Formula	Symmetry	Method	Result
PdZr₄Ge	P4/mcc, No. 124	r2SCAN	mean Bader basin volume (Zr) 19.0 Å³; mean Bader basin volume (Pd) 22.6 Å³; mean Bader basin volume (Ge) 22.5 Å³
NbCrSe₄	P6̄m2, No. 187	r2SCAN+rVV10	volume 21.6 Å³ per atom
CdCuCl₄	C2/c, No. 15	r2SCAN+U+rVV10	mean Bader charge (Cu) 1.02 e; mean Bader charge (Cd) 1.21 e; mean Bader charge (Cl) -0.56 e
UCa₂Na₃S₆	C2/m, No. 12	r2SCAN	largest spin moment within a sphere 1.20 μB
GaRb₃Se₃	C2/m, No. 12	r2SCAN+rVV10	volume 34.6 Å³ per atom
C₄₀H₂₄N₂Ni₂O₁₀	P1̄, No. 2	r2SCAN+rVV10 shifted to the HSE06 gap	onset of direct absorption at 1 per μm 3.90 eV; calculated onset above band gap 0.27 eV; onset of direct absorption at 10 per μm 4.23 eV; direct absorption at 589 nm 0.00 per μm; efficiency of an ideal solar cell 0.5 μm thick by direct absorption 0.2 %
Ba2MgAl3Sn4	P-4m2	r2SCAN	reflectance (450 nm) 59 %; reflectance (550 nm) 56 %; reflectance (633 nm) 53 %; reflectance (650 nm) 52 %
PuB₂	P6/mmm, No. 191	r2SCAN	colour CIELAB (L*) 79; colour CIELAB (a*) -2; colour CIELAB (b*) 5; colour CIELAB (C*) 5